First-principles data

Formula; Case; Theory; Remark; log10 of the reaction rate per free site (s⁻¹) from the gas phase at 1 Torr and 200 °C; log10 of the reaction rate per free site (s⁻¹) from the gas phase at 1 Torr and 300 °C; log10 of the reaction rate per free site (s⁻¹) from the gas phase at 1 Torr and 400 °C; log10 of the first-order rate constant in s⁻¹ for barrier crossing from the adsorbed state at 100 °C; log10 of the first-order rate constant in s⁻¹ for barrier crossing from the adsorbed state at 200 °C; log10 of the first-order rate constant in s⁻¹ for barrier crossing from the adsorbed state at 300 °C
α-cristobalite SiO2(101) with 4.9 single silanols per nm²; "reaction O-GaEt(OH)* + H2O → O-Ga(OH)2* + C2H6 (co-reactant's ligand exchange; following O-H* + GaEt3 → O-GaEt2* + C2H6 and then O-GaEt2* + H2O → O-GaEt(OH)* + C2H6; the grafted Ga is bonded to one O and one OH of the surface), 1.63 nm² cell"; transition-state theory on r²SCAN+rVV10; "this method missed its lab check on barriers; a higher saddle may lie on the way"; -6.1; -4.6; -3.6; -9.8; -4.8; -1.6